gas-phase dissociative ionization e⁻ + RuMeF3 → RuF3⁺ + CH3 + 2 e⁻ by B2GP-PLYP-D3(BJ)//ωB97X-D3(BJ) (remark: not checked against measurements; a ground state's spin is unsure) -> thermochemical threshold energy at 0 K 12.64 eV
reaction AlH(N(CH3)2)2* → Al(N(CH3)2)2* + H* on Al-terminated RuAl(100) by harmonic transition-state theory on optB88-vdW//rev-vdW-DF2 (remark: the same calculation in rev-vdW-DF2 missed its lab check on barriers) -> log10 of the forward rate constant in s⁻¹ (200 °C) 1.4, log10 of the forward rate constant in s⁻¹ (300 °C) 3.5, log10 of the forward rate constant in s⁻¹ (400 °C) 5.1, log10 of the backward rate constant in s⁻¹ (300 °C, per site at unit coverages) 10.9, log10 of the reaction probability per collision from the gas (300 °C) 0.0
amorphous multicomponent oxide with In, Ga and Zn cations in a mole ratio of 10:1:1, O atom (bonded to 4 In at 2.17 to 2.33 Å), pristine, quenched model 1 by DFT-r2SCAN (remark: such values missed their lab check; a learned potential made the glass) -> quadrupole coupling C_Q of ¹⁷O -2.80 MHz, field-gradient asymmetry η 0.81
Pt2Al3 (space group P-3m1), Pt vacancy by r2SCAN + transition-state theory with r2SCAN vibrations (remark: this method missed its lab check on diffusion in compounds; a lower path may exist) -> log10 of the defect's own diffusion coefficient in cm²/s at 300 °C (along c) -27.5